PBEsol run on monoclinic InGaAl2O6 (001) surface (C2/c), 10.4 Å thick layer finished: conduction band minimum below the vacuum level = 5.3 eV
HSE06 run on tetragonal PtNi2Al3 (P4/mmm), Cd(Al) (14-fold site), site fraction 1/12 (remark: doubtful: it includes the strain energy of another functional's geometry) finished: substitution energy E_sub = 1.5 eV
r²SCAN+D3(BJ) run on TiSnSSe3 (Cm), sheet, 2 layers finished: cleavage energy = 0.3 J m-2
r2SCAN run on tetragonal GdCu2Ge2 (100) surface (I4/mmm), 6.0 Å thick layer finished: calculated Eg = 0.0 eV
r²SCAN-L run on rhombohedral PtNiPb2O6 (R3) (remark: not the ground state) finished: near-Fermi-level density of states (DOS, window half-width ≈ 0.4 eV) = 0.290 states/eV per atom, spin polarization near EF = -16.95 %, maximum spin magnetic moment on a single atom = 1.534 μB
PET-OMAD-S (machine-learned potential) run on monoclinic Mg2SnGeN4 (Pc) finished: average volume per atom = 13 Å³ per atom
optB88-vdW run on Hf4NbMoN6 (Amm2) finished: calculated Eg = 0.0 eV
vdW-DF-cx run on LaIrAl, (010) film, about 8 Å thick (on the ordered crystal's own axes), with Sb for the outermost Al finished: electron work function = 3.1 eV
WC run on tetragonal InPO4 (indium phosphate) (I4_1/amd) finished: calculated widest DOS gap near the Fermi level EF = 2.956 eV, calculated energy separation between the highest filled and lowest empty states = 2.956 eV; vs measured: InPO4 (Cmcm): band gap = 3.8 eV
LDA run on hexagonal TiCrAs (P-62m) finished: near-Fermi-level density of states (DOS, window half-width ≈ 0.4 eV) = 0.721 states/eV per atom
LDA run on monoclinic Ga2Al3N5 (100) surface (C2/m), 9.8 Å thick layer (remark: doubtful: it includes the strain energy of another functional's geometry) finished: surface energy σ = 2.0 J m-2
r2SCAN run on trigonal Ba3Fe2InO9 (P-3m1), neutral V(Ba) (site 1 of 2), periodic cell with 30 atoms finished: near-Fermi-level density of states (DOS, window half-width ≈ 0.4 eV) = 0.249 states/eV per atom, total magnetic moment per cell = 14.72 μB, maximum spin magnetic moment on a single atom = 3.004 μB
r2SCAN run on orthorhombic LaMn2SiN (100) surface (Cmcm), 7.6 Å thick layer (remark: not the ground state) finished: magnetic moment = 0.9 μB per atom
r2SCAN run on Li2NiCu9 (P-3m1) finished: bulk elastic modulus = 129 GPa
GAM run on cubic Hf4Ag3AuCu16 (P-43m) finished: near-Fermi-level density of states (DOS, window half-width ≈ 0.4 eV) = 0.416 states/eV per atom
PBEsol run on monoclinic CsAsH2 (010) surface (Cm), 5.9 Å thick layer finished: surface energy σ = 0.2 J m-2
PBEsol run on hexagonal RuNi2Cu (P-6m2) finished: near-Fermi-level density of states (DOS, window half-width ≈ 0.4 eV) = 1.211 states/eV per atom
r2SCAN run on orthorhombic SrSO2 (Aea2) finished: mass density = 3.845 g/cm³, average nearest-neighbor distance = 1.851 Å, a = 6.104 Å, lattice parameter b = 6.611 Å, unit-cell parameter c = 6.492 Å, mean nearest-neighbor distance dNN(S) = 1.604 Å
GAM run on tetragonal La2IrNi4Sb3 (P-4m2), neutral V(La), periodic cell with 30 atoms finished: near-Fermi-level density of states (DOS, window half-width ≈ 0.4 eV) = 0.987 states/eV per atom
r2SCAN run on tetragonal Co2AuS4 (I4_1/amd), neutral V(Au), periodic cell with 28 atoms finished: near-Fermi-level density of states (DOS, window half-width ≈ 0.4 eV) = 0.510 states/eV per atom
PBEsol+DMFT run on trigonal V3Mo5N8 (P-3m1), neutral Vac(Mo) (site 2 of 3), periodic cell with 32 atoms finished: maximum PM-phase persistent d-shell moment = 0.274 μB, instantaneous d-shell moment (maximum over sites) = 1.722 μB
SOGGA run on tetragonal Y2Ni4Ga3Si (P-4m2) finished: near-Fermi-level density of states (DOS, window half-width ≈ 0.4 eV) = 0.637 states/eV per atom
r²SCAN+D3(BJ) run on tetragonal YPt2Cu (P4/mmm), neutral Y(Cu), periodic cell with 32 atoms (remark: doubtful) finished: near-Fermi-level density of states (DOS, window half-width ≈ 0.4 eV) = 0.246 states/eV per atom
HSE06 run on rhombohedral double perovskite Ba2BiTaO6 finished: a = 6.081 Å, unit-cell parameter c = 14.70 Å
r2SCAN run on monoclinic CaMgLa4Se6 (P2/m) finished: average volume per atom = 27 Å³ per atom
r2SCAN run on triclinic In2AlGa3N2As4 (P1) (remark: doubtful: it includes the strain energy of another functional's geometry) finished: enthalpy of formation = -0.3 eV/atom
MS1 run on tetragonal Hf2RhAu3 (P4mm), Sc(Hf) (next to 6 Au and 4 Rh), site fraction 1/8 finished: near-Fermi-level density of states (DOS, window half-width ≈ 0.4 eV) = 0.412 states/eV per atom
LDA run on tetragonal NiAg2Cu4 (I4mm) (remark: doubtful: it includes the strain energy of another functional's geometry) finished: enthalpy of formation = 0.1 eV/atom
PET-OMat-S (machine-learned potential) run on cubic ZrIrCuAl (110) surface (F-43m), 6.6 Å thick layer finished: surface energy σ = 1.5 J m-2
r²SCAN+SOC run on tetragonal Hf4N5 (I4/m), P(N) (4-fold site), site fraction 1/20 finished: near-Fermi-level density of states (DOS, window half-width ≈ 0.4 eV) = 0.186 states/eV per atom
HSE06 run on rhombohedral Cr2AlC (chromium aluminum carbide) (R-3m), (11-20) slab, 4.2 Å thick layer (remark: doubtful: it includes the strain energy of another functional's geometry) finished: surface energy σ = 1.7 J m-2
LDA run on orthorhombic Au2Sn2Sb (Cmc2_1), Pb(Sn) (next to 3 Au and 1 Sb), site fraction 1/12 finished: near-Fermi-level density of states (DOS, window half-width ≈ 0.4 eV) = 0.406 states/eV per atom